Calculated properties

r²SCAN predicts that P on Ge's site at the 90° Shockley partial in germanium (No. 227) (Burgers vector 1/6⟨112⟩, line along ⟨110⟩, glide plane (111), core structure: glide set, with the single-period reconstruction, one defect per 16.1 Å of line) has a shortest interatomic distance from P in the bulk crystal (charge state +1) of 2.43 angstrom and a Lowdin charge of P, bulk defect in charge state +1 of 0.07 e.
rev-vdW-DF2//r²SCAN+rVV10 gives the ligand transfer F* + BCl3 → Cl* + BFCl2, which hands Cl to a top La atom (originally bonded to 9 F) on LaF3 (0001) (1.33 nm² slab cell) (remark: r2SCAN+rVV10 missed its lab check on barriers; a more strongly bound state lies off this path) a max_(i<j) (E_j − E_i) along the reaction path, including desorption of 0.41 eV.
PBEsol on HSE06 geometries gives Al on Hf's site next to W on Hf's site in monoclinic HfO2 (P21/c) (charge 0, spin 1/2, about C1 symmetry, nucleus: Al with 6 O at 1.85 to 2.18 Å, part of the defect, 3.8 Å from the atom with the most spin) (remark: the isotropic part lacks core polarization) an a_iso(²⁷Al) of 2.29 MHz and a ²⁷Al anisotropic hyperfine constant b (A∥ = a + 2b) of 0.47 MHz.
RPBE predicts that Mg diffusion along the Σ9 (114)[1-10] symmetric tilt grain boundary in bcc Mo (remark: the same calculation in r2SCAN missed its lab check) has a segregation energy referenced to the solute's lowest-energy site in bulk Mo (negative values favor segregation) of -1.07 eV.
rev-vdW-DF2 gives solid Ga(CNtBu)(tBu)3 (molecular crystal, space group P21/c, Z = 8 in the primitive cell) a mean Ga–C bond distance of 2.068 angstrom, a shortest intermolecular d(H···H) of 2.18 angstrom, a min. intermol. C-H dist. of 2.84 angstrom and a shortest intermolecular d(C···C) of 3.69 angstrom.
a mean-field microkinetic model on rev-vdW-DF2 (worse than guessing on published processes) gives thermal CoSi2 ALD with the precursor [Co(acac)3] pulsed before the co-reactant SiH3N(CH3)2 on the mixed Co–Si termination of CoSi2(110) (doses: 10 Pa for 2 s then 100 Pa for 10 s, with 5 s purges, acac: acetylacetonate) (remark: this model missed its lab check; the model has no sink for the precursor's carbon, so any that stays limits growth; no growth of CoSi2, with solid C favoured; that may be false, as this functional puts deposition too far uphill; not yet steady) a net per-cycle Co growth at 100 °C of 0.0053 atoms/nm² and a net per-cycle Si growth at 100 °C of 0.011 atoms/nm².
HSE predicts that the point defect Sr_Ga in gallium nitride (charge 0, spin 1/2, about Cs symmetry, nucleus: N with 3 Ga at 1.96 to 1.98 Å and 1 Sr at 2.32 Å, with the most spin) has a ¹⁴N A-tensor eigenvalue of smallest magnitude of -6.38 MHz, a principal component of A(¹⁴N) with the second-largest magnitude of -6.42 MHz, a largest-magnitude principal component of the nitrogen-14 hyperfine interaction of 105 MHz and a core spin-polarisation contribution to the ¹⁴N Fermi contact term of -38.0 MHz.
r²SCAN on HSE06 geometries predicts that the Y_Zr-V_O complex in ordered Hf0.5Zr0.5O2 (No. 7) (polar orthorhombic phase, Hf and Zr in alternate (001) planes, charge +2, spin 1/2, on the O site with 1 Hf and 2 Zr at a mean 2.11 Å, about C1 symmetry, nucleus: O with 2 Hf at 2.11 to 2.14 Å, 1 O at 2.30 Å and 1 Y at 2.35 Å, with the most spin) has a ¹⁷O quadrupole coupling constant of -8.14 MHz and a Voronoi spin population of the atom of 0.514 electrons.
optB88-vdW//rev-vdW-DF2 gives the surface reaction Al(C2H5)3F* + ZrF3* → Al(C2H5)2F* + Zr(C2H5)F3* on Al-terminated D0_23-ZrAl3(110) (remark: the same calculation in rev-vdW-DF2 missed its lab check; the path's real top is probably higher; only an estimate, as no saddle converged) an E_act vs. separately adsorbed reactants of 0.14 eV.
HISS + one-dimensional multiphonon theory with HSE06 coupling predicts that the Zr_Si-O_i complex in alpha-quartz silica (spin magnetic moments of 0 and 1 μB in charge states 0 and -1, respectively) (remark: a lower electronic state was found; the carrier changes its orbital on the way; one vibration describes it poorly; from an extrapolated curve; such values missed their lab check badly, and real capture can be far faster) has a direct nonradiative multiphonon electron capture cross section at room temperature, initial charge state 0 of 1.8e-16 cm².
B3LYP-D4/C-PCM with no outer waters gives the aqueous [Sn(C2H4NO2)2] complex (distorted pyramidal, with the ion at the apex, singlet, ligand bound by 2 amine N and 2 carboxyl O; ligand, in any protonation state: glycinate) a d(N–H) of the most positively charged hydrogen of 1.022 angstrom, a zero-point vibrational energy (ZPVE) of 365.9 kJ/mol and a ligancy of Sn of 4.
r²SCAN+rVV10//rev-vdW-DF2 predicts that the reaction AlH(acac)* → Al(acac)* + H* on Al-terminated NiAl(100) (acac: acetylacetonate) (remark: the same calculation in rev-vdW-DF2 missed its lab check) has a reaction barrier measured from the adsorbed reactant of 0.69 eV.